Simulation summary

[HSE] rhombohedral LAO (R-3c, #167), Pt atom occupying a La lattice site (Pt_La): PL FWHM (300 K, electron capture, initial charge 0) = 0.76 eV
[DD-RSH-CAM] stibnite Sb2S3 (Pnma), Pd on Sb's site, on the 4c site with 5 S neighbours at a mean 2.70 Å: PL FWHM (300 K, electron capture, initial charge 0) = 0.46 eV